Calculated properties

| Formula | Space group | System | Theory | Result |
|---|---|---|---|---|
| Cu3FrNa2P2 | #166 | neutral phosphorus-on-copper antisite, 32-atom cell | r²SCAN | theoretical widest band gap in the vicinity of the Fermi level 0.447 eV; theoretical gap between the highest occupied and lowest unoccupied levels 0.000 eV |
| Cd5S2Se4Zn | #157 | neutral sulfur-on-cadmium antisite (next to 1 S and 3 Se), 36-atom cell | HSE06 | theoretical widest band gap in the vicinity of the Fermi level 1.219 eV; theoretical gap between the highest occupied and lowest unoccupied levels 1.219 eV; total spin moment ms of the cell 2 μB; max. atomic spin moment ms 0.630 μB |
| H6LiNa2Rh | #225 | lead at the lithium position, 1 in 4 | DD-r2SCANH | theoretical widest band gap in the vicinity of the Fermi level 1.003 eV; theoretical gap between the highest occupied and lowest unoccupied levels 0.000 eV; total spin moment ms of the cell 1 μB; max. atomic spin moment ms 0.238 μB |
| Pb6SSe4Te | #1 | neutral interstitial lithium, 36-atom cell | HSE06 | theoretical widest band gap in the vicinity of the Fermi level 0.539 eV; theoretical gap between the highest occupied and lowest unoccupied levels 0.000 eV |